DFT results

| compound | space group | system | method | Bader charge of N (ground state) [e] |
|---|---|---|---|---|
| beta-Si3N4 | P63/m | interstitial N, charge -3, atom: N with 3 Si at 1.74 Å, part of the defect | r2SCAN | -2.31 |
| α-quartz SiO2 | - | H interstitial next to a N-on-O substitution, charge 0, atom: N with 1 H at 1.02 Å and 2 Si at 1.69 to 1.70 Å, part of the defect | r2SCAN | -1.99 |